DFT results

PBEsol predicts that Cs2Li4Br5Cl (space group No. 121) (+1.2% shear strain between [100] and [001]) (remark: without LO-TO splitting) has a highest zone-center phonon frequency of 377 cm-1.
r2SCAN predicts that In2ScAlAs4 (space group R3m) (remark: without LO-TO splitting) has a highest zone-center phonon frequency of 359 cm-1.
SevenNet-l3i5 (machine-learned potential) predicts that Sc3In2YN6 (space group Amm2) (remark: without LO-TO splitting) has a highest zone-center phonon frequency of 562 cm-1.
PBEsol predicts that YRh2NiB (space group No. 123) (-2% uniaxial strain along [100]) (remark: without LO-TO splitting) has a highest zone-center phonon frequency of 610 cm-1.
r2SCAN predicts that Mg3RhGa2 (space group No. 71) (-1% uniaxial strain along [100]) (remark: without LO-TO splitting) has a highest zone-center phonon frequency of 297 cm-1.
r2SCAN predicts that Al4SiC4 (space group No. 186) (+3% uniaxial strain along [1-100], other dimensions held) (remark: without LO-TO splitting) has a highest zone-center phonon frequency of 910 cm-1.
r2SCAN+D3(BJ) predicts that Ca2SrTi2O7 (space group No. 139) (remark: without LO-TO splitting) has a highest zone-center phonon frequency of 720 cm-1.
vdW-DF3-opt2 gives InSiS3 (space group No. 162) (+1% biaxial strain in the (0001) plane, other dimensions held) (remark: without LO-TO splitting) a highest zone-center phonon frequency of 562 cm-1.